Calculated properties

gaseous CNMe, name: methyl isocyanide by CCSD(T)//ωB97X-D3(BJ) → vertical ionization energy 11.30 eV, adiabatic ionization energy (AIE) 11.26 eV
gaseous Pt(CO)3(PH3), name: tricarbonyl(phosphine)platinum by B2GP-PLYP-D3(BJ)//ωB97X-D3(BJ) (remark: not checked against measurements) → vertical ionization energy 8.58 eV, adiabatic ionization energy (AIE) 7.88 eV, adiabatic electron affinity (anion is a weakly bound complex of fragments) 0.69 eV, vertical detachment energy of the anion (weakly bound fragments) 1.44 eV
gaseous Mo(CO)2, name: dicarbonylmolybdenum by B2GP-PLYP-D3(BJ)//ωB97X-D3(BJ) (remark: a ground state's spin is unsure) → vertical ionization energy 7.62 eV
gaseous SF3Br, name: bromotrifluorosulfur by ωB97M-V//ωB97X-D3(BJ) (remark: not checked against measurements) → vertical ionization energy 11.73 eV, E(neutral) − E(anion) with both at the neutral equilibrium geometry 0.96 eV, EA_ad 2.48 eV
gaseous TiCpH3, name: (cyclopentadienyl)trihydridotitanium by ωB97M-V//ωB97X-D3(BJ) (remark: not checked against measurements) → vertical ionization energy 9.72 eV, AIE (cation rearranges) 6.69 eV, E(neutral) − E(anion) with both at the neutral equilibrium geometry 0.78 eV, EA_ad 1.26 eV, first VDE of the corresponding monoanion 1.51 eV
gaseous CuO, name: copper monoxide by r2SCAN-D4//ωB97X-D3(BJ) (remark: not checked against measurements) → vertical ionization energy 9.29 eV, EA_ad 1.75 eV, first VDE of the corresponding monoanion 1.70 eV
gaseous InCl(OtBu), name: (tert-butoxo)chloroindium by B2GP-PLYP-D3(BJ)//ωB97X-D3(BJ) (remark: not checked against measurements) → vertical ionization energy 8.24 eV, E(neutral) − E(anion) with both at the neutral equilibrium geometry 2.30 eV, EA_ad 2.98 eV, first VDE of the corresponding monoanion 3.52 eV
gaseous Si(OEt), name: ethoxosilicon by PBE0-D3(BJ)//ωB97X-D3(BJ) (remark: not checked against measurements) → vertical ionization energy 6.75 eV, adiabatic ionization energy (AIE) 6.23 eV, E(neutral) − E(anion) with both at the neutral equilibrium geometry 0.40 eV, EA_ad 0.55 eV, first VDE of the corresponding monoanion 0.67 eV